First-principles data

Crystal, Space group, Theory, Result
monoclinic C8H12FeKN8, C2/c, r2SCAN+rVV10, C46 2.2 GPa
triclinic La2FeGeO6, P-1, r2SCAN+U, C45 -7.7 GPa; C46 -2.6 GPa; C56 -10.7 GPa
orthorhombic ZnScCrS4, Imma, r²SCAN, C11 145 GPa; C12 46.8 GPa; C13 64.5 GPa; C22 151 GPa; C23 67.2 GPa; C33 126 GPa
hexagonal YZrPd4Al2, P-6m2, r²SCAN, C11 199 GPa; C12 115 GPa; C13 92.3 GPa; C33 186 GPa; C44 40.3 GPa
trigonal Hf3ZrC2Se2, P3m1, r²SCAN, C11 303 GPa; C12 84.3 GPa; C13 98.7 GPa; C33 324 GPa; C44 133 GPa; C14 -0.8 GPa
Sr3LaSe4, Cmmm, r2SCAN+rVV10, C11 93.7 GPa; C12 15.2 GPa; C13 51.3 GPa; C22 129 GPa; C23 15.1 GPa; C33 94.5 GPa
orthorhombic Y3Pt2Ga9, Immm, r²SCAN, C44 73.0 GPa; C55 82.7 GPa; C66 39.8 GPa
monoclinic La2CoRuO6, P2_1/c, r2SCAN+U, C44 66.1 GPa; C55 50.1 GPa; C66 59.3 GPa; C15 7.8 GPa; C25 -9.1 GPa; C35 6.7 GPa
rhombohedral Rh2AuSn4, R-3m, r²SCAN, C11 154 GPa; C12 99.8 GPa; C13 76.7 GPa; C33 204 GPa; C44 44.3 GPa; C14 -2.3 GPa
monoclinic Bi5Cu4S10, C2/m, r²SCAN, C11 71.1 GPa; C12 31.1 GPa; C13 28.4 GPa; C22 109 GPa; C23 39.2 GPa; C33 80.8 GPa
tetragonal LaFe4Al8, I4/mmm, r²SCAN, C11 254 GPa; C12 32.0 GPa; C13 34.6 GPa; C33 257 GPa; C44 61.4 GPa; C66 69.3 GPa
monoclinic Ca2PtIrO6, C2/m, r²SCAN, C11 237 GPa; C12 105 GPa; C13 130 GPa; C22 390 GPa; C23 73.1 GPa; C33 350 GPa
ScPSe2S2, P-1, r2SCAN+rVV10, C24 -2.2 GPa; C25 0.9 GPa; C26 1.2 GPa; C34 2.3 GPa; C35 -0.4 GPa; C36 2.5 GPa
CoFe(PO4)2, P21/m, r2SCAN+U, C11 139 GPa; C12 6.1 GPa; C13 56.5 GPa; C22 129 GPa; C23 3.2 GPa; C33 173 GPa
tetragonal C9H8N4, P4_2/n, r2SCAN+rVV10, C16 -0.7 GPa
monoclinic Mn2HfF8, C2/m, r2SCAN+U, C46 0.5 GPa